Calculated properties

- ScWC (space group F-43m): r²SCAN (remark: the magnetic order is undecided) total magnetic moment per atom 0.09 Bohr magnetons per atom
- Na7Sr8Mg9 (space group P-3m1): r²SCAN, at 300 K with vibrations phonon-corrected volume V at 300 K from the r2SCAN meta-GGA 36.66 Å³/atom
- CaGeO3 (space group I4_1/a, #88): Boltzmann equation in r²SCAN proportion of κL due to wave-like phonon tunnelling at 300 K (Boltzmann equation, r2SCAN) 17.41 %, mean fractional phonon linewidth ⟨Γ/ω⟩ at T = 300 K from r²SCAN 1.4 %
- Ga5InN6 (space group Pmn2_1, #31): HSE calculated direct band gap 2.62 eV, ρ_calc 6.33 g/cm³, E_compound − E_competing phases 29 meV atom⁻¹
- Bi2Li6SrTe (space group R3m, #160): HSE06+D3 total magnetic moment per atom 0.00 Bohr magnetons per atom
- Ge2Os2Y (space group I4/mmm, #139): r²SCAN ρ_calc 11.50 g/cm³, E_compound − E_competing phases 32 meV atom⁻¹, E_coh 6.06 eV/atom, DOS at the Fermi level 0.56 per eV per atom
- As7LiNa6S14Sc14 (space group R3, #146): r²SCAN+rVV10 heat of formation -1.85 eV/atom
- HfS4Sn2 (space group Pbam, #55), (130) surface plane: r²SCAN+rVV10 (remark: perhaps lowered by a distortion) surface formation energy 0.23 J m⁻²